We ran MACE-MPA-0 (machine-learned potential) on Zn2HfSnO6 [P21/c] (remark: doubtful: the cell and its end members may not have kept one structure) and found that its ΔE$_{mix}$ vs. Pnma ZnHfO$_3$ and Pnma ZnSnO$_3$ is 1.970 meV per atom.